DFT results

Cr₂Sr₃O₈ (P1) was studied in r2SCAN+U shifted to the HSE06 gap, where its n(589 nm, E nearly ⊥ ac) equals 2.14, its index of refraction at 6° to the a-axis for a wavelength of 589 nm equals 2.24 and its refractive index at 589 nm nearly normal to the ab plane equals 2.28.
Within r2SCAN shifted to the HSE06 gap, Ti₂Al₅NaO₁₂ (Pbam) is found to have a n_a(589 nm) of 1.87, a b-axis refractive index at 589 nm of 1.87 and a refractive index n_c at 589 nm of 1.95.
Within r2SCAN shifted to the HSE06 gap, NpLi₇S₆ (R3) is found to have an ordinary index n_o at 589 nm (E ⊥ c) of 2.40 and a refractive index n_c at 589 nm of 2.66.
CNS₂F₅ (P1̄) was studied in r2SCAN+rVV10 shifted to the HSE06 gap, where its index of refraction at 32° to the a-axis for a wavelength of 589 nm equals 1.48, its refractive index at 589 nm at 28° to the c axis equals 1.51 and its n(589 nm) at 36° from the b axis equals 2.09.
Within r2SCAN+rVV10 shifted to the HSE06 gap, CdRb₂I₂Cl₂ (I4/mmm) is found to have an ordinary index n_o at 589 nm (E ⊥ c) of 1.84 and a refractive index n_c at 589 nm of 1.95.
Within r2SCAN+rVV10 shifted to the HSE06 gap, radon tetrafluoride (P2₁/c) is found to have a b-axis refractive index at 589 nm of 1.62, an index of refraction at 17° to the a-axis for a wavelength of 589 nm of 1.86 and a refractive index at 589 nm at 11° to the c axis of 1.95.
Within r2SCAN+U+rVV10 shifted to the HSE06 gap, MnCs₂Br₅ (P4/mmm) is found to have an ordinary index n_o at 589 nm (E ⊥ c) of 2.23 and a refractive index n_c at 589 nm of 1.79.
Within r2SCAN+rVV10 shifted to the HSE06 gap, C24H22CuN4O4 (P-1) is found to have a n(589 nm) at 17° from the b axis of 1.51, an index of refraction at 36° to the a-axis for a wavelength of 589 nm of 1.88 and a refractive index at 589 nm at 37° to the c axis of 2.01.
CdCoPuO6 (P-31c) was studied in r2SCAN+U shifted to the HSE06 gap, where its ordinary index n_o at 589 nm (E ⊥ c) equals 2.77 and its refractive index n_c at 589 nm equals 2.44.
Within r2SCAN shifted to the HSE06 gap, Li2BaSnS4 (I-42m) is found to have an ordinary index n_o at 589 nm (E ⊥ c) of 2.25 and a refractive index n_c at 589 nm of 2.23.
TiPb₂O₄ (Pnma) was studied in r2SCAN shifted to the HSE06 gap, where its n_a(589 nm) equals 2.24, its b-axis refractive index at 589 nm equals 2.27 and its refractive index n_c at 589 nm equals 2.32.
Within r2SCAN+rVV10 shifted to the HSE06 gap, PbAcO2Br (I4mm) is found to have an ordinary index n_o at 589 nm (E ⊥ c) of 2.22 and a refractive index n_c at 589 nm of 2.17.